First-principles data

| formula | symmetry | functional | result |
|---|---|---|---|
| Cs(BF4)2 | C2/m | r²SCAN | ⟨q_Bader⟩(Cs) 0.97 e; ⟨q_Bader⟩(B) 2.52 e; ⟨q_Bader⟩(F) -0.75 e |
| MgCoP | Pnma | r²SCAN | ⟨q_Bader⟩(Mg) 1.65 e; ⟨q_Bader⟩(Co) -0.27 e; ⟨q_Bader⟩(P) -1.38 e |
| AgTe₂Se₃ | Immm | r²SCAN+rVV10 | ⟨q_Bader⟩(Ag) 0.39 e; ⟨q_Bader⟩(Te) 0.32 e; ⟨q_Bader⟩(Se) -0.34 e |
| K3CdB5O10 | P21/c | r²SCAN | ⟨q_Bader⟩(K) 0.87 e; ⟨q_Bader⟩(Cd) 1.34 e; ⟨q_Bader⟩(B) 2.41 e; ⟨q_Bader⟩(O) -1.60 e |
| GaS | Pnnm | r²SCAN | ⟨q_Bader⟩(Ga) 0.93 e; ⟨q_Bader⟩(S) -0.93 e |
| C₁₆H₁₂CuN₄O₄ | C2/c | r²SCAN+rVV10 | ⟨q_Bader⟩(Cu) 1.21 e; ⟨q_Bader⟩(C) 0.45 e; ⟨q_Bader⟩(O) -1.24 e; ⟨q_Bader⟩(N) -1.35 e; ⟨q_Bader⟩(H) 0.16 e |
| VFeB4 | P6/mmm | r²SCAN | ⟨q_Bader⟩(V) 1.35 e; ⟨q_Bader⟩(Fe) 0.78 e; ⟨q_Bader⟩(B) -0.53 e |
| CsCd2 | Imma | r²SCAN | ⟨q_Bader⟩(Cs) 0.63 e; ⟨q_Bader⟩(Cd) -0.32 e |